Calculated properties

AgCrP2Se6 [C2]; r2SCAN+rVV10; bulk modulus 31 GPa
Sr2CuAl7 [P4mm]; r2SCAN+rVV10; bulk modulus 65 GPa
Y7In8GeTe16 [R-3m]; r2SCAN; bulk modulus 33 GPa
Sn5Te6 [R-3m]; r2SCAN+rVV10; bulk modulus 36 GPa
Nd3Pd5Sn5 [C2/m]; r2SCAN; bulk modulus 97 GPa
Mg7Cd16Zn8WSe32 [P1]; r2SCAN+rVV10; bulk modulus 55 GPa
ScHf2Sn [Cmcm]; r2SCAN; bulk modulus 88 GPa
WSiO5 [P4/n]; r2SCAN; bulk modulus 51 GPa
Lu8FeGe3O20 [P1]; r2SCAN; bulk modulus 96 GPa
La3IrSn [Pnma]; r2SCAN; bulk modulus 50 GPa
Ba3MnNb2O9 [P-3m1]; r2SCAN; bulk modulus 143 GPa
Fe5Si [P-3m1]; r2SCAN+rVV10; bulk modulus 177 GPa
UHfNb2C4 [P2/m]; r2SCAN; bulk modulus 268 GPa
Mg2GaPN4 [Pmn21]; r2SCAN; bulk modulus 171 GPa
Y3Ni [Pnma]; r2SCAN; bulk modulus 52 GPa
LuMnRu [Imma]; r2SCAN; bulk modulus 123 GPa
Rb2TiTe3O12 [R-3m]; r2SCAN; bulk modulus 126 GPa
Sr8Al7 [P213]; r2SCAN; bulk modulus 29 GPa
ferroelectric SrBi2Ta2O9; r2SCAN; bulk modulus 87 GPa
Gd3InO [Pm-3m]; r2SCAN; bulk modulus 83 GPa
Mg2Zr5O12 [P1]; r2SCAN; bulk modulus 189 GPa
YV6Sn6 [P6/mmm]; r2SCAN; bulk modulus 129 GPa
NiPtSi2 [P21/m]; r2SCAN; bulk modulus 188 GPa
RbFe2P2 [I4/mmm]; r2SCAN; bulk modulus 41 GPa
Zn3BeTe4 [P-43m]; r2SCAN+rVV10; bulk modulus 54 GPa
NaUF6 [Fm-3m]; r2SCAN+rVV10; bulk modulus 27 GPa
Zn2Ni3SbO8 [R-3m]; r2SCAN; bulk modulus 178 GPa
Ba3In2O6 [I4/mmm]; r2SCAN+rVV10; bulk modulus 104 GPa
GdAuZn2 [Cmcm]; r2SCAN; bulk modulus 93 GPa
ScAlSi [Cmcm]; r2SCAN; bulk modulus 104 GPa
TlNi3S3 [R-3]; r2SCAN; bulk modulus 55 GPa
Ti6Ga2C [P-3m1]; PBEsol; bulk modulus 132 GPa